First-principles data

Formula  Space group  Theory  Result
MnRuAs  #189  r2SCAN  Re ε_r at 633 nm wavelength 11; imaginary part of the dielectric function at 633 nm 21
CaCoIn5  P4/mmm  r2SCAN  closest Co–In contact distance 2.71 Å; closest Ca–In contact distance 3.24 Å